- monoclinic HfZrS$_{2}$Se$_{2}$ (P2/m), neutral Hf$_\text{i}$ defect, pure-element reservoirs, 24-atom supercell: PET-OMAD-S+D3(BJ) (machine-learned potential) energy of formation -1.81 eV
- La4BiTe7 (P-4m2), neutral Te vacancy (site 4 of 5), 24-atom cell, from the pure elements: MACE-MPA-0 (machine-learned potential) energy of formation 3.10 eV
- trigonal Cd$_{3}$ZnS$_{3}$Te (P3m1), neutral Zn$_\text{Te}$ defect, pure-element reservoirs, 32-atom supercell: HSE06 hybrid DFT energy of formation 2.55 eV
- Zr4InN (P2/m), neutral N vacancy, 24-atom cell, from the pure elements: r2SCAN meta-GGA energy of formation 4.15 eV
- trigonal BaInVF$_{6}$ (P3m1), neutral Ba$_\text{i}$ defect, pure-element reservoirs, 27-atom supercell: WC (remark: doubtful: it includes the strain energy of another functional's geometry) energy of formation -1.50 eV
- Y8IrZn2 (P-1), neutral Zn vacancy, 33-atom cell, from the pure elements: r2SCAN+D3(BJ)-ATM (remark: doubtful: it includes the strain energy of another functional's geometry) energy of formation 1.55 eV
- hexagonal cesium magnesium bromide (CsMgBr3) (#194), neutral Cs monovacancy (V(Cs)), 30-atom cell, from the pure elements: HSE06 hybrid DFT (remark: doubtful: it includes the strain energy of another functional's geometry) energy of formation 5.68 eV
- monoclinic Ta$_{2}$Nb$_{5}$ (C2/m), neutral Nb$_\text{Ta}$ defect, 28-atom supercell, Nb-rich conditions: HSE06 hybrid DFT (remark: doubtful: it includes the strain energy of another functional's geometry) energy of formation 0.02 eV
- orthorhombic ScIn$_{2}$S$_{4}$ (Imma), neutral V$_\text{In}$ defect (4-fold site), pure-element reservoirs, 28-atom supercell: r2SCAN+SOC energy of formation -0.75 eV
- hexagonal Sr$_{7}$Au$_{3}$ (P6$_{3}$mc), neutral V$_\text{Sr}$ defect (site 2 of 3), 40-atom supercell, Sr-rich conditions: r2SCAN+SOC (remark: doubtful: it includes the strain energy of another functional's geometry) energy of formation 1.69 eV
- trigonal Sr$_{3}$Al$_{2}$MoO$_{9}$ (P$\bar{3}$m1), neutral V$_\text{O}$ defect (next to 1 Al and 1 Mo), pure-element reservoirs, 45-atom supercell: r2SCAN meta-GGA energy of formation 5.05 eV
- CaBi2ZrO6 (R3), neutral Bi vacancy (site 1 of 2), 30-atom cell, from the pure elements: r2SCAN meta-GGA energy of formation 5.01 eV
- tetragonal ZrRh$_{5}$Si (P4/mmm), neutral Ar$_\text{i}$ defect, pure-element reservoirs, 28-atom supercell: PET-OMat-S (machine-learned potential) energy of formation 3.70 eV
- hexagonal TiVInC (P6$_{3}$mc), neutral v$_\text{In}$ defect, pure-element reservoirs, 32-atom supercell: r2SCAN meta-GGA (remark: doubtful: the cells may be in different spin or electronic states, so their differences needn't come from the stated change) energy of formation 1.96 eV
- monoclinic MgCdZnSe$_{3}$ (Cm), neutral V$_\text{Se}$ defect (next to 2 Cd, 1 Mg and 1 Zn), pure-element reservoirs, 36-atom supercell: DFT-LDA (remark: doubtful: it includes the strain energy of another functional's geometry) energy of formation 3.03 eV
- MgCdSSe (Cm), neutral Cd interstitial, 36-atom cell, from the pure elements: LAK (remark: doubtful: it includes the strain energy of another functional's geometry) energy of formation 3.28 eV
- SrSi2 (R-3m), neutral H interstitial, 24-atom cell, Si-rich: r2SCAN meta-GGA energy of formation 0.12 eV
- Sn7Ge9 (P3m1), neutral Ge vacancy (site 9 of 9), 48-atom cell, Ge-rich: r2SCAN meta-GGA (remark: doubtful) energy of formation 1.59 eV
- Ni6AuAg3In2 (P3m1), neutral Au interstitial, 36-atom cell, from the pure elements: DFT (PBEsol) energy of formation -0.64 eV
- monoclinic BaTiO$_{3}$ (C2/m), neutral H$_\text{i}$ defect, pure-element reservoirs, 30-atom supercell: DFT (PBEsol) energy of formation 0.57 eV
- trigonal W$_{3}$MoS$_{4}$Se$_{2}$Te$_{2}$ (P3m1), neutral Se$_\text{S}$ defect (site 3 of 4), pure-element reservoirs, 48-atom supercell: rVV10 energy of formation 0.54 eV
- Pd8In2Bi (P4/mmm), neutral In vacancy, 33-atom cell, from the pure elements: MACE-MPA-0 (machine-learned potential) energy of formation 3.21 eV
- orthorhombic Sr$_{2}$SnO$_{4}$ (Pbam), neutral V$_\text{Sr}$ defect, pure-element reservoirs, 28-atom supercell: r2SCAN+rVV10 (remark: doubtful: it includes the strain energy of another functional's geometry) energy of formation 9.35 eV
- rhombohedral KTiS$_{2}$ (R3m), neutral V$_\text{S}$ defect (site 2 of 2), pure-element reservoirs, 28-atom supercell: DFT (PBEsol) energy of formation 3.49 eV
- trigonal ZrTi$_{4}$Se$_{10}$ (P$\bar{3}$m1), neutral V$_\text{Se}$ defect (site 2 of 5), pure-element reservoirs, 45-atom supercell: r2SCAN meta-GGA (remark: doubtful: it includes the strain energy of another functional's geometry) energy of formation 2.15 eV
- orthorhombic Sc$_{3}$GaO$_{6}$ (Cmc2$_{1}$), neutral V$_\text{O}$ defect (site 1 of 4), pure-element reservoirs, 40-atom supercell: r2SCAN+D3(BJ) energy of formation 4.99 eV
- tetragonal TiTaSn$_{4}$ (I4/mcm), neutral Sn$_\text{Ti}$ defect, pure-element reservoirs, 24-atom supercell: r2SCAN meta-GGA energy of formation 1.22 eV
- monoclinic CdZn$_{2}$S$_{3}$ (Cm), neutral V$_\text{Zn}$ defect (site 4 of 4), pure-element reservoirs, 36-atom supercell: r2SCAN+D3(BJ) energy of formation 4.52 eV
- monoclinic MgZrTiO$_{5}$ (Cm), neutral V$_\text{O}$ defect (site 5 of 10), pure-element reservoirs, 48-atom supercell: HSE06 hybrid DFT energy of formation 5.65 eV
- CaPdIn (P31m), neutral H interstitial, 27-atom cell, from the pure elements: HSE06 hybrid DFT (remark: doubtful: it includes the strain energy of another functional's geometry) energy of formation -0.09 eV
- trigonal Pb$_{2}$CdSe$_{2}$Te (P$\bar{3}$m1), neutral Cd$_\text{Pb}$ defect, pure-element reservoirs, 24-atom supercell: PET-OMat-S (machine-learned potential) energy of formation 0.29 eV
- monoclinic Sr$_{2}$CoZnO$_{2}$Se$_{2}$ (Cm), neutral V$_\text{Co}$ defect, pure-element reservoirs, 32-atom supercell: r2SCAN meta-GGA energy of formation 2.37 eV